Calculated properties

4H-carborundum, F–vacancy defect pair (F(C)–V(Si)), 4H structure, spin-1 center with net charge +1, h site of the Si sublattice and k site of the C sublattice, roughly Cs symmetry / r2SCAN on HSE06 geometries (remark: such values missed their lab check; not corrected for spin contamination; values under 150 MHz may be the supercell's) / zero-field splitting D (spin-spin part only): 2024 MHz / size of the zero-field splitting E (spin-spin part only): 34 MHz